compound & symmetry & theory & remark & energy of formation [eV per atom] \\
\hline
Sn2SSeTe2 & Pm & optB88-vdW & - & -0.18 \\
CaNiSiGe2 & I4mm & PBEsol & - & -0.51 \\
Sr2Au & I4/mcm & PBEsol & - & -0.50 \\
CaY2Zn2Au & I4mm & HSE06 & - & -0.50 \\
Cs2Na2OI2 & I4/mmm & LDA & doubtful: it includes the strain energy of another functional's geometry & -1.54 \\
Zr2AlSb3 & P-4m2 & PET-MAD-S 1.6 (machine-learned potential) & - & -0.64 \\
YRuP & P-62m & PET-OMat-S (machine-learned potential) & - & -1.09 \\
PtAg2Cu3 & P-6m2 & MACE-MPA-0 (machine-learned potential) & - & 0.04 \\
HfZrAs2S2 & Imm2 & PET-MAD-S 1.6 (machine-learned potential) & - & -1.38 \\
SrTiNiAs2 & I-4m2 & r2SCAN+rVV10 & - & -1.02 \\
HfTi2GeO8 & Cmm2 & LDA & doubtful: it includes the strain energy of another functional's geometry & -3.11 \\
Zr4S3Se2Te3 & P3m1 & SCAN+rVV10 & - & -1.25 \\